First-principles data

Calculations on Cs5Au4F (I4) with DFT (r2SCAN) yield a formation energy of -0.8 eV/atom.
With r2SCAN+rVV10, we obtain for barium hexafluorophosphate (P1, #1) a formation energy of -3.2 eV/atom.
With DFT (r2SCAN), we obtain for BiIr4S8 (C2/m, #12) a formation energy of -0.5 eV/atom.
Calculations on K3ReH8 (I-42m, #121) with DFT (r2SCAN) yield a formation energy of -0.3 eV/atom.